crystal	system	theory	remark	result
Si3Ge in the P-4m2 structure with 3.12% substitution of Ge by Tl (3.8×10²⁰ cm⁻³)	ordered alloy, periodic array of neutral dopants, at the undoped r2SCAN lattice, site symmetry -42m	DFT (r2SCAN)	not checked against measurements	average Tl nearest-neighbor distance 2.532 Å; Tl offset from the regular lattice position 0.00 Å; ⟨d_NN⟩ of the replaced atom in the pure host 2.396 Å
rhombohedral (R3m) InGaZnO4 in which 6.25% of the Ga is replaced by Tl ([Tl] = 7.7×10²⁰ cm⁻³)	crystal with Ga and Zn in separate layers, periodic array of neutral dopants, at the undoped r2SCAN lattice, site symmetry 3m	DFT (r2SCAN)	not checked against measurements	average Tl nearest-neighbor distance 2.149 Å; distance from Tl to its closest neighboring atom 2.127 Å; longest Tl nearest-neighbor bond length 2.156 Å; Tl offset from the regular lattice position 0.04 Å; ⟨d_NN⟩ of the replaced atom in the pure host 1.932 Å